With RPBE, we obtain for the coincidence interface of Cu(111) with Mo(110) (surface cell ratio 10:8, misorientation 5.3°, Mo strain ε1 = 0.3%, ε2 = -1.7%) (remark: the same calculation in r2SCAN missed its lab check; an idealized interface) a thermodynamic work of adhesion of 2.85 J m⁻².
Calculations on hcp Ru(0001) capped with CsCl-type RuAl(110) (ordered bottom → top, 15:8 lateral supercell, strained ≤2%, close-packed directions in parallel) with RPBE (remark: the same calculation in r2SCAN missed its lab check; an idealized interface) yield a work of adhesion between lower Ru and upper RuAl of 3.95 J m⁻².
Calculations on the NiAl(110)/TaN(111)/NiAl(110) sandwich with CsCl-type NiAl and 7 atomic planes of Ta-terminated rock-salt TaN (bottom layer first, near-coincidence cell with 8, 11 and 8 surface unit cells, strain no more than 2.4%, twist angles between neighbouring crystals' close-packed directions θ_1 = 8°, θ_2 = 8°) with DFT-PBEsol (remark: the same calculation in r2SCAN missed its lab check; an idealized interface) yield an adhesive work between TaN and the NiAl above it of 4.18 J m⁻².
Calculations on the Ti-terminated rock-salt TiN(111) / bcc W(110) junction (listed from the bottom up, matched at 9:10 surface cells, strained by up to 0.9%, close-packed rows parallel) with RPBE (remark: the same calculation in r2SCAN missed its lab check; an idealized interface) yield an adhesion work W_a of W on underlying TiN of 4.84 J m⁻².
Calculations on the (111) fcc Al / (110) C11b WSi2 heterojunction (listed bottom to top, common cell with 7:3 surface unit cells, peak strain 2.6%, successive crystals' close-packed directions rotated 19°) with DFT-PBEsol (remark: the same calculation in r2SCAN missed its lab check; an idealized interface) yield a work of adhesion between lower Al and upper WSi2 of 2.66 J m⁻².
Calculations on the fcc Rh(111)/Ti-terminated rocksalt TiN(111)/fcc Rh(111) heterostructure with a TiN thickness of 7 atomic planes (stack listed bottom to top, 9:7:9 surface unit cells, maximum strain 1.2%, twist between close-packed rows of successive crystals 19° then 19°, leads twinned) with DFT-PBEsol (remark: the same calculation in r2SCAN missed its lab check; an idealized interface) yield a W_ad between the TiN and the upper Rh of 5.61 J m⁻².
With DFT (r2SCAN), we obtain for the fcc Rh(111) / 4 atomic planes of Mo2N (fcc metal with ordered N in half of its octahedral holes)(001) / fcc Rh(111) junction (stack listed bottom to top, 15:5:15 surface unit cells, maximum strain 2.5%, twist between close-packed rows of successive crystals 4° then 4°, leads twinned) (remark: this method missed its lab check; an idealized interface; it has moments that may be an artifact) a W_ad between the Mo2N and the upper Rh of 3.50 J m⁻².
With DFT (r2SCAN), we obtain for the bcc W(110) / D022 Al3Nb(112) junction (ordered bottom → top, 12:3 lateral supercell, strained ≤1%, close-packed directions in parallel) (remark: this method missed its lab check; an idealized interface) a work of adhesion between lower W and upper Al3Nb of 4.43 J m⁻².
With rev-vdW-DF2, we obtain for the Si-terminated fluorite CoSi2(111) / one sheet of h-BN / Si-terminated fluorite CoSi2(111) junction (listed from the bottom up, matched at 4:9:4 surface cells, close-packed rows parallel, the two leads twinned, taking the sheet's zigzag rows) (remark: the same calculation in r2SCAN missed its lab check; an idealized interface) a work of adhesion (between the h-BN and the upper CoSi2) of 0.34 J/m².
Calculations on the D023 Al3Zr(114) / 7 atomic planes of N-terminated rock-salt TiN(111) / D023 Al3Zr(114) junction (listed from the bottom up, matched at 1:8:1 surface cells, strained by up to 3.6%, close-packed rows parallel, the two leads aligned) with DFT-PBEsol (remark: the same calculation in r2SCAN missed its lab check; an idealized interface) yield an adhesive work between TiN and the Al3Zr above it of 4.83 J m⁻².
Calculations on the hcp Ru(0001) / 3 atomic planes of Ta-terminated rock-salt TaN(111) / CsCl-type RuAl(110) junction (listed from the bottom up, matched at 21:16:11 surface cells, strained by up to 2.7%, each crystal's close-packed rows turned from the last one's by 11° then 11°) with DFT-PBEsol (remark: the same calculation in r2SCAN missed its lab check; an idealized interface) yield a work of adhesion (W_adh) of the TaN interlayer to the lower Ru of 5.88 J m⁻² and an adhesive work between TaN and the RuAl above it of 5.21 J m⁻².
Calculations on the W2N (fcc metal with ordered N in half of its octahedral holes)(001) / bcc W(110) junction (listed from the bottom up, matched at 3:8 surface cells, strained by up to 2.3%, each crystal's close-packed rows turned from the last one's by 8°) with DFT-PBEsol (remark: the same calculation in r2SCAN missed its lab check; an idealized interface; a lower structure may exist) yield an adhesion work W_a of W on underlying W2N of 4.94 J m⁻².